Computed values

Compound; Space group; Case; Functional; Remark; Axial ⁹¹Zr hyperfine coupling b (A∥ = a + 2b) [MHz]
ordered Hf0.5Zr0.5O2; Pc; C_O–Sc_Hf pair, polar orthorhombic phase, Hf and Zr in alternate (001) planes, charge 0, spin 1/2, on the O site with 2 Hf and 1 Zr at a mean 2.11 Å, about C1 symmetry, nucleus: Zr with 6 O at 2.04 to 2.34 Å and 1 C at 2.36 Å, 2.36 Å from the atom with the most spin; HSE06 hybrid DFT; "this charge is never the stable one; the isotropic part lacks core polarization"; -8.89
monoclinic zirconium(IV) oxide; P2_1/c; Nb_Zr–O_i pair, charge 0, spin 1/2, about C1 symmetry, nucleus: Zr with 8 O at 2.05 to 2.38 Å, 2.19 Å from the atom with the most spin; HSE06 hybrid DFT; "this charge is never the stable one; the isotropic part lacks core polarization"; 0.50
zircon-type ZrSiO4; -; V_O–V_Si pair, charge -1, spin 1/2, about C1 symmetry, nucleus: Zr with 8 O at 2.07 to 2.28 Å, 2.07 Å from the atom with the most spin; HSE06 hybrid DFT; "this charge is never the stable one; the isotropic part lacks core polarization"; -2.98
hafnium(IV) oxide (HfO2); Pca2_1; Ti_Hf–Zr_Hf pair, charge -2, spin 1, about C1 symmetry, nucleus: Zr with 7 O at 2.03 to 2.35 Å, part of the defect, 3.67 Å from the atom with the most spin; r2SCAN on HSE06 geometries; "hardly checked against measurements for such a metal; the electron may be partly the host's own; the isotropic part lacks core polarization; in a test radical the isotropic part was over 25% off the all-electron value"; -0.24
alpha-quartz SiO2; P3221; N on O's site next to Zr on Si's site, charge +2, spin 1/2, about C1 symmetry, nucleus: Zr with 6 O at 1.87 to 2.89 Å and 1 N at 2.17 Å, part of the defect, 2.17 Å from the atom with the most spin; DD-PBE0 on HSE06 geometries; the isotropic part lacks core polarization; -1.94